Calculations on tetragonal (P42/nmc) ZrO2 with Bi on 18.8% of the cation sites and compensating vacancies on 4.69% of the O sites (stress-free, one quasi-random Zr26Bi6O61 cell) with HSE06 (remark: not checked against measurements; the tetragonal cell is distorted, and is tetragonal only on average; the cell is held, and may deform if free) yield a mean electronic dielectric constant of 4.93.
Calculations on tetragonal (P42/nmc) ZrO2 with Sc on 3.12% of the cation sites and F on 1.56% of the anion sites (stress-free, one quasi-random Zr31ScO63F cell) with r2SCAN (remark: not checked against measurements) yield a mean electronic dielectric constant of 5.03.
With LDA, we obtain for Ti-doped t-ZrO2 (P42/nmc, 12.5% Ti on cation sites) (clamped to the polar phase's (111) plane at -2% biaxial strain, in its own lowest orientation, one quasi-random Zr28Ti4O64 cell) (remark: not checked against measurements; the tetragonal cell is distorted, and is tetragonal only on average) a mean electronic dielectric constant of 5.72.
With r2SCAN+rVV10, we obtain for the tetragonal P42/nmc phase of HfO2 with 6.25% Si on cation sites, the dopants filling neighbouring cation planes one after another, planes normal to the polar phase's b axis (stress-free, Hf30Si2O64 cell) (remark: not checked against measurements) a mean electronic dielectric constant of 4.68.
Calculations on tetragonal P42/nmc ZrO2 with Mg and Ta substituting 3.12% and 6.25% of the cations, respectively (stress-free, one quasi-random Zr29Ta2MgO64 cell) with HSE06 (remark: not checked against measurements) yield a mean electronic dielectric constant of 4.72.
With r2SCAN, we obtain for tetragonal (P42/nmc) HfO2 with Yb on 18.8% of the cation sites and compensating vacancies on 4.69% of the O sites (stress-free, one quasi-random Hf26Yb6O61 cell) (remark: not checked against measurements; the tetragonal cell is distorted, and is tetragonal only on average; nearer to cubic than to tetragonal) a mean electronic dielectric constant of 4.57.
With r2SCAN, we obtain for HfO2 (polar orthorhombic, No. 29) doped with La on 6.25% of cation sites and F on 3.12% of anion sites (stress-free, one quasi-random Hf30La2O62F2 cell) (remark: not checked against measurements) a mean electronic dielectric constant of 4.63.
Calculations on t-phase (P42/nmc) HfO2 with Gd and Ge dopants on 12.5% and 6.25% of the cation sites and compensating vacancies on 3.12% of the O sublattice (stress-free, one quasi-random Hf26Gd4Ge2O62 cell) with HSE06 (remark: not checked against measurements; the tetragonal cell is distorted, and is tetragonal only on average) yield a mean electronic dielectric constant of 4.32.
With PBEsol, we obtain for P42/nmc tetragonal ZrO2, Nd on 12.5% of cation sites, compensating O vacancies on 3.12% of O sites (stress-free, one quasi-random Zr28Nd4O62 cell) (remark: not checked against measurements) a mean electronic dielectric constant of 5.45.
With r2SCAN+rVV10, we obtain for Pca2₁ HfO2 with 3.12% Ni on cation sites, compensated by vacancies on 1.56% of O sites (stress-free, one quasi-random Hf31NiO63 cell) (remark: not checked against measurements) a mean electronic dielectric constant of 4.71.
Calculations on tetragonal P42/nmc HfO2 with Al and Nb substituting 3.12% and 3.12% of the cations, respectively (stress-free, one quasi-random Hf30AlNbO64 cell) with HSE06 (remark: not checked against measurements; the tetragonal cell is distorted, and is tetragonal only on average; the cell is held, and may deform if free) yield a mean electronic dielectric constant of 4.34.
Calculations on Pca2₁ HfO2 with 6.25% Gd on cation sites, compensated by vacancies on 1.56% of O sites (stress-free, one quasi-random Hf30Gd2O63 cell) with r2SCAN (remark: not checked against measurements) yield a mean electronic dielectric constant of 4.66.
With LDA, we obtain for polar orthorhombic (Pca21) ZrO2 with Lu on 6.25% of the cation sites and Ta on 6.25% of the cation sites (stress-free, one quasi-random Zr28Lu2Ta2O64 cell) (remark: not checked against measurements) a mean electronic dielectric constant of 5.50.
Calculations on HfO2 (polar orthorhombic, No. 29) doped with Al on 12.5% of cation sites and F on 6.25% of anion sites (stress-free, one quasi-random Hf28Al4O60F4 cell) with r2SCAN+rVV10 (remark: not checked against measurements; a more distorted form of the stress-free polar phase is lower) yield a mean electronic dielectric constant of 4.43.
With PBEsol, we obtain for charge-compensated Gd/Ga co-doped polar orthorhombic Hf0.5Zr0.5O2 (Pca2_1) with Gd on 3.12% and Ga on 3.12% of cation sites and vacancies on 1.56% of O sites (stress-free, one quasi-random Hf15Zr15GdGaO63 cell) (remark: not checked against measurements) a mean electronic dielectric constant of 5.26.
Calculations on tetragonal (P42/nmc) Hf0.5Zr0.5O2 with Al on 3.12% of the cation sites, Sc on 3.12% of the cation sites and compensating vacancies on 1.56% of the O sites (stress-free, one quasi-random Hf15Zr15AlScO63 cell) with HSE06 (remark: not checked against measurements; the tetragonal cell is distorted, and is tetragonal only on average) yield a mean electronic dielectric constant of 4.50.
Calculations on Ge-doped t-HfO2 (P42/nmc, 18.8% Ge on cation sites) (stress-free, one quasi-random Hf26Ge6O64 cell) with r2SCAN (remark: not checked against measurements; the tetragonal cell is distorted, and is tetragonal only on average) yield a mean electronic dielectric constant of 4.57.
Calculations on Te-doped t-ZrO2 (P42/nmc, 6.25% Te on cation sites) (stress-free, one quasi-random Zr30Te2O64 cell) with HSE06 (remark: not checked against measurements; the tetragonal cell is distorted, and is tetragonal only on average) yield a mean electronic dielectric constant of 4.77.
With LDA, we obtain for P42/nmc tetragonal Hf0.5Zr0.5O2, Y on 6.25% of cation sites, compensating O vacancies on 1.56% of O sites (clamped to the polar phase's (001) plane at +1% biaxial strain, in its own lowest orientation, one quasi-random Hf15Zr15Y2O63 cell) (remark: not checked against measurements; the tetragonal cell is distorted, and is tetragonal only on average) a mean electronic dielectric constant of 5.23.
With HSE06, we obtain for monoclinic (P21/c) HfO2 with Al on 12.5% of the cation sites and compensating vacancies on 3.12% of the O sites (stress-free, one quasi-random Hf28Al4O62 cell) (remark: not checked against measurements) a mean electronic dielectric constant of 4.13.
With LDA, we obtain for Sn-doped monoclinic ZrO2 (P21/c) with 6.25% of cation sites substituted (stress-free, one quasi-random Zr30Sn2O64 cell) (remark: not checked against measurements) a mean electronic dielectric constant of 5.28.
With LDA, we obtain for Ge-doped t-Hf0.5Zr0.5O2 (P42/nmc, 18.8% Ge on cation sites) (stress-free, one quasi-random Hf13Zr13Ge6O64 cell) (remark: not checked against measurements; the tetragonal cell is distorted, and is tetragonal only on average) a mean electronic dielectric constant of 5.19.
With PBEsol, we obtain for t-phase (P42/nmc) Hf0.5Zr0.5O2 with Al and Ti dopants on 12.5% and 6.25% of the cation sites and compensating vacancies on 3.12% of the O sublattice (stress-free, one quasi-random Hf13Zr13Al4Ti2O62 cell) (remark: not checked against measurements; the tetragonal cell is distorted, and is tetragonal only on average) a mean electronic dielectric constant of 5.10.
With LDA, we obtain for P42/nmc tetragonal HfO2, Y on 6.25% of cation sites, compensating O vacancies on 1.56% of O sites (clamped to the polar phase's (001) plane at -1% biaxial strain, in its own lowest orientation, one quasi-random Hf30Y2O63 cell) (remark: not checked against measurements) a mean electronic dielectric constant of 5.15.